Simulation summary

At the DFT-PBE level, La₂TiBiO₆ (R3, #146) (remark: doubtful) shows a hole mass (harmonic mean over directions) of 7.001 m_e.

At the DFT-r2SCAN level, B₄PN₃ (P4̄3m, #215) shows a hole mass (harmonic mean over directions) of 0.413 m_e.

At the r²SCAN+rVV10 level, SnGeSSe (Pm, #6) ((001) biaxial strain, ε = +1.5%) shows a hole mass (harmonic mean over directions) of 0.588 m_e, an energy relative to the unstrained cell of 2.872 meV/atom and a mean in-plane stress, positive in tension of 1.201 GPa.

According to DFT-PBEsol, MgCdZn4O6 (P2/m) (+1.6% biaxial strain in the (001) plane) (remark: doubtful) has a hole mass (harmonic mean over directions) of 0.721 m_e.

At the DFT-PBE level, YSc₆InN₈ (C2/m, #12) (+1.6% uniaxial deformation along [001]) shows a hole mass (harmonic mean over directions) of 0.395 m_e, an energy relative to the unstrained cell of 2.456 meV/atom and a uniaxial stress, positive in tension of 4.074 GPa.

At the DFT-PBE level, Lu₂GaAlO₆ (R3, #146) (remark: doubtful) shows a hole mass (harmonic mean over directions) of 1.908 m_e.

According to DFT-PBEsol, SrZrO₃ (Pnma, #62) (-1.5% uniaxial deformation along [010]) (remark: doubtful) has a hole mass (harmonic mean over directions) of 2.996 m_e.

According to revPBE, ScB₂N₃ (Amm2, #38) (in the AlB₂N₃ lattice) (remark: doubtful) has a hole mass (harmonic mean over directions) of 1.391 m_e.

According to PBE+D3, BaCaMg4P4 (P2/m) (+2% biaxial strain in the (100) plane) has a hole mass (harmonic mean over directions) of 0.313 m_e.

According to DFT-r2SCAN, Zn₅S₃SeTe (Imm2, #44) ((001) biaxial strain, ε = -0.5%) (remark: doubtful) has a hole mass (harmonic mean over directions) of 0.483 m_e.

According to GLLB-SC, vacancy-ordered double perovskite Cs₂TeCl₆ (-1.5% strain along [110], no Poisson relaxation) (remark: doubtful) has a hole mass (harmonic mean over directions) of 2.237 m_e.

At the DFT-PBEsol level, ScAl₃O₆ (Cm, #8) ((100) biaxial strain, ε = +2.4%) shows a hole mass (harmonic mean over directions) of 4.265 m_e, an energy relative to the unstrained cell of 10.33 meV/atom and a mean in-plane stress, positive in tension of 6.686 GPa.

At the GLLB-SC level, Ga₃PAsSb (Imm2, #44) (-1.2% uniaxial deformation along [001]) shows a hole mass (harmonic mean over directions) of 0.120 m_e.

At the DFT-PBE level, Ga3AlO6 (Cm) (+2.4% uniaxial strain along [100]) (remark: doubtful) shows a hole mass (harmonic mean over directions) of 3.401 m_e.

According to DFT-PBEsol, Ge₂N₂O (Cmc2₁, #36) (-0.5% uniaxial deformation along [001]) has a hole mass (harmonic mean over directions) of 1.549 m_e, an energy relative to the unstrained cell of 0.323 meV/atom and a uniaxial stress, positive in tension of -1.073 GPa.

At the PBE+D3(BJ) level, LiCu₇O₄ (C2/m, #12) (remark: doubtful) shows a hole mass (harmonic mean over directions) of 0.415 m_e.